Computed values

Sr$_{2}$Fe$_{2}$OS$_{2}$Cl$_{2}$ (space group I4/mmm), +2% [001] uniaxial strain by r2SCAN+rVV10 => density of states within about 0.2 eV of the Fermi level 0.311 states/eV per atom, spin polarisation near the Fermi level -99.95 %, largest spin moment on one atom 3.576 μB
CaTi2Ir2 (space group I4/mmm) by GGA-PBEsol => density of states within about 0.2 eV of the Fermi level 0.807 states/eV per atom, shear modulus (Hill average) 36.30 GPa, Young's modulus (Hill average) 100.2 GPa, elastic constant C11 163.2 GPa, elastic constant C12 128.0 GPa, elastic constant C13 111.9 GPa